DFT results

MoSeTe (P-1) / sX-LDA / calculated band gap 0.00 eV
Li₂CdSiS₂Se₂ (C2) / hybrid DFT (HSE06) / calculated band gap 3.19 eV
La₂AgAs₂O (C2/m), +1.6% uniaxial strain along [001] / DFT (r2SCAN) / calculated band gap 0.33 eV
InGa₃Al₂As₂Sb₄ (P1), +1% uniaxial strain along [010] / HSE12 / calculated band gap 1.17 eV